DFT results

* an O vacancy near the interface of orthorhombic HfO2(100) on amorphous SiO2, 3.0 Å into the orthorhombic HfO2 from interface 1, total charge 0, reaction: among the atoms of the O vacancy + H2, a step that breaks Hf-H and forms Hf-H and Hf-H: HISS (remark: one path at one site in one model; the start was held apart, and is no minimum; not checked against measurements) energy of the initial state with respect to the neutral site plus free H2 -0.47 eV
* intact Si-O bond near the SiO2/4H-SiC interface on the (11-20) face, 0.2 Å into the 4H-SiC from interface 1, total charge 0, reaction: Si-O + H2 → Si-H + H-O: r2SCAN (remark: one path at one site in one model; not checked against measurements) energy of the initial state with respect to the neutral site plus free H2 0.02 eV, transition-state energy, E_TS, with the bare neutral site and H2 in the gas phase as the energy zero 3.26 eV, E_FS relative to neutral site + H2(g) 1.82 eV